First-principles data

With DFT-r2SCAN, we obtain for BaSr₃Np₂N₆ (space group #12) a mean Bader basin volume V_Bader of Ba of 24.0 Å³, a mean Bader basin volume V_Bader of Sr of 18.3 Å³, a mean Bader basin volume V_Bader of Np of 17.2 Å³ and a mean Bader basin volume V_Bader of N of 16.8 Å³.

Calculations on Sr4Hf3TiO12 (space group P-1) with DFT-r2SCAN yield a mean Bader charge on strontium atoms of 1.62 e, a mean Bader charge on hafnium atoms of 2.68 e, a mean Bader charge on titanium atoms of 2.36 e and a mean Bader charge on oxygen atoms of -1.41 e.